{"compound": "a-Ga0.5Sn0.29Zn0.21O1.54", "method": "r2SCAN", "remark": "a learned potential made the glass", "static dielectric constant ε_0": 13.3}
{"compound": "a-Si0.73Al0.17Ge0.1O1.92", "method": "r2SCAN", "remark": "a learned potential made the glass", "static dielectric constant ε_0": 4.33}
{"compound": "a-ZnInSnOx (Zn:In:Sn = 57:25:18)", "method": "r2SCAN", "remark": "a learned potential made the glass", "static dielectric constant ε_0": 14.8}
{"compound": "amorphous silicon lanthanum magnesium oxynitride (La/(Si+La+Mg) = 0.16, Mg/(Si+La+Mg) = 0.14, N/(N+O) = 0.69)", "method": "r2SCAN", "remark": "a learned potential made the glass", "static dielectric constant ε_0": 11.5}
{"compound": "amorphous Ge12Sn11Te39Se38", "method": "r2SCAN", "remark": "a learned potential made the glass", "static dielectric constant ε_0": 18.8}
{"compound": "a-SnZnOx (Sn:Zn = 76:24)", "method": "r2SCAN", "remark": "a learned potential made the glass", "static dielectric constant ε_0": 14.9}
{"compound": "amorphous Ta54Ti36Hf10 oxide", "method": "r2SCAN", "remark": "a learned potential made the glass", "static dielectric constant ε_0": 22.3}
{"compound": "a-Sn0.46Zn0.28Si0.26O1.72", "method": "r2SCAN", "remark": "a learned potential made the glass", "static dielectric constant ε_0": 11.9}
{"compound": "amorphous Ge25Ga12Se63", "method": "r2SCAN", "remark": "a learned potential made the glass", "static dielectric constant ε_0": 10.1}
{"compound": "a-Al0.61Si0.25B0.14O1.63", "method": "r2SCAN", "remark": "a learned potential made the glass", "static dielectric constant ε_0": 6.73}
{"compound": "a-Si0.63B0.37O1.81", "method": "r2SCAN", "remark": "a learned potential made the glass", "static dielectric constant ε_0": 3.61}
{"compound": "amorphous In59Al32Zn9 oxide", "method": "r2SCAN", "remark": "a learned potential made the glass", "static dielectric constant ε_0": 14.3}
{"compound": "amorphous Si86P8La6 oxide", "method": "r2SCAN", "remark": "a learned potential made the glass", "static dielectric constant ε_0": 4.74}
{"compound": "amorphous La30Y28Zr23Sr19 oxide", "method": "r2SCAN", "remark": "a learned potential made the glass", "static dielectric constant ε_0": 20.5}
{"compound": "a-Hf0.5Nb0.38Ta0.12O2.25", "method": "r2SCAN", "remark": "a learned potential made the glass", "static dielectric constant ε_0": 18.7}
{"compound": "amorphous zirconia", "method": "r2SCAN", "remark": "a learned potential made the glass", "static dielectric constant ε_0": 25.9}
{"compound": "a-Zr0.88Ti0.12Ox", "method": "r2SCAN", "remark": "a learned potential made the glass", "static dielectric constant ε_0": 24.3}
{"compound": "a-Sb0.49Se0.42As0.09", "method": "r2SCAN", "remark": "a learned potential made the glass", "static dielectric constant ε_0": 31.1}
{"compound": "a-Se0.38Si0.33Ge0.29", "method": "r2SCAN", "remark": "a learned potential made the glass", "static dielectric constant ε_0": 12.2}
{"compound": "a-SnZnInOx (Sn:Zn:In = 38:35:27)", "method": "r2SCAN", "remark": "a learned potential made the glass", "static dielectric constant ε_0": 15.3}
{"compound": "a-InGaZnOx (In:Ga:Zn = 38:33:29)", "method": "r2SCAN", "remark": "a learned potential made the glass", "static dielectric constant ε_0": 14.9}
{"compound": "a-Se0.59As0.23Ge0.11Si0.07", "method": "r2SCAN", "remark": "a learned potential made the glass", "static dielectric constant ε_0": 9.24}
{"compound": "amorphous Al83Nb17 oxide", "method": "r2SCAN", "remark": "a learned potential made the glass", "static dielectric constant ε_0": 11.2}
{"compound": "a-Se0.39Ge0.27Te0.24S0.1", "method": "r2SCAN", "remark": "a learned potential made the glass", "static dielectric constant ε_0": 11.4}
{"compound": "amorphous La47Ti33Al20 oxide", "method": "r2SCAN", "remark": "a learned potential made the glass", "static dielectric constant ε_0": 22.1}
{"compound": "a-Si0.73K0.27O1.59", "method": "r2SCAN", "remark": "a learned potential made the glass", "static dielectric constant ε_0": 5.15}
{"compound": "amorphous Al51Si49 oxynitride with 25% N", "method": "r2SCAN", "remark": "a learned potential made the glass", "static dielectric constant ε_0": 7.06}
{"compound": "amorphous In36Al26Ga24Sn14 oxide", "method": "r2SCAN", "remark": "a learned potential made the glass", "static dielectric constant ε_0": 13.1}
{"compound": "amorphous Si63B37 oxynitride with 45% N", "method": "r2SCAN", "remark": "a learned potential made the glass", "static dielectric constant ε_0": 4.82}
{"compound": "a-Si0.61B0.39O1.8", "method": "r2SCAN", "remark": "a learned potential made the glass", "static dielectric constant ε_0": 3.75}
{"compound": "a-Se0.7Ge0.14As0.11Sb0.05", "method": "r2SCAN", "remark": "a learned potential made the glass", "static dielectric constant ε_0": 10.3}
{"compound": "amorphous In41Sn40Ga19 oxide", "method": "r2SCAN", "remark": "a learned potential made the glass", "static dielectric constant ε_0": 14.9}